| crystal | system | method | remark | result |
|---|---|---|---|---|
| bare Ru(0001) | reaction Ru(tmm)(CO)3 → C7H5O3Ru* + H* (by C-H scission; Ru(tmm)(CO)3 = tricarbonyl(trimethylenemethane)ruthenium) at a full inhibitor layer of 1-octanethiol (bound by OctSH → C8H17S* + ½ H2; 5.7 per nm²), less one molecule per cell,, 1.57 nm² cell, gas at 10 Pa | transition-state theory on optB88-vdW//r2SCAN+rVV10 | not checked against measurements; a higher saddle may lie on the way; assumes that the H is carried off; from a constrained structure, not a true saddle; the inhibitors move aside, over an unknown barrier; the reference layer relaxed to a lower form; the top may be a constrained point on the way into the layer; with estimated vibrations | log10 of the net turnover frequency in s⁻¹ at 150 °C, neglecting competing reactions -14.1; log10 of the net turnover frequency in s⁻¹ at 250 °C, neglecting competing reactions -11.8; log10 of the net turnover frequency in s⁻¹ at 350 °C, neglecting competing reactions -10.1 |
| (2×1)-O/Mo(110) with 1/2 ML of O at 3-fold sites | reaction [C2H6N]* + Ru(EtCp)2 → EtCp* + [C2H6N]Ru(EtCp) (Ru(EtCp)2 = bis(ethylcyclopentadienyl)ruthenium) at a full inhibitor layer of (dimethylamino)trimethylsilane (bound by SiMe3(NMe2) → SiC3H9* + C2H6N*; 1.1 per nm²), 1.82 nm² supercell, gas pressure 10 Pa | transition-state theory on r2SCAN+rVV10 | not checked against measurements; a structure isn't fully relaxed; from a constrained structure, not a true saddle; the products lie above the transition state; with estimated vibrations | log10 of the net turnover frequency in s⁻¹ at 150 °C, neglecting competing reactions -33.9; log10 of the net turnover frequency in s⁻¹ at 250 °C, neglecting competing reactions -26.8; log10 of the net turnover frequency in s⁻¹ at 350 °C, neglecting competing reactions -22.0 |
| bare Cu(111) slab | reaction Hf(MeCp)2Me2 → Hf(MeCp)Me2* + MeCp* (Hf(MeCp)2Me2 = dimethylbis(methylcyclopentadienyl)hafnium), 1.48 nm² supercell, gas pressure 10 Pa | transition-state theory on r2SCAN+rVV10 | this method missed its lab check on sticking probabilities; the product can fall back, so it assumes a further step that takes 1 s; the saddle may be that of another motion; with estimated vibrations | log10 of the net turnover frequency in s⁻¹ at 150 °C, neglecting competing reactions -4.5; log10 of the net turnover frequency in s⁻¹ at 250 °C, neglecting competing reactions -3.8; log10 of the net turnover frequency in s⁻¹ at 350 °C, neglecting competing reactions -4.2; log10 of the net turnover frequency in s⁻¹ at 450 °C, neglecting competing reactions -5.5 |
| bare Co(0001) | reaction MoO2Cl2 → MoO2Cl* + Cl* at a full inhibitor layer of butylphosphonic acid (bound by BuPO3H2 → PC4H10O3* + ½ H2; 5.4 per nm²), 1.47 nm² cell, gas at 10 Pa | transition-state theory on rev-vdW-DF2//r2SCAN+rVV10 | not checked against measurements; from a constrained structure, not a true saddle; the inhibitors move aside, over an unknown barrier; the product can fall back, so it assumes a further step that takes 1 s; the top may be a constrained point on the way into the layer; with estimated vibrations | log10 of the net turnover frequency in s⁻¹ at 250 °C, neglecting competing reactions -33.8; log10 of the net turnover frequency in s⁻¹ at 400 °C, neglecting competing reactions -27.6; log10 of the net turnover frequency in s⁻¹ at 550 °C, neglecting competing reactions -25.0 |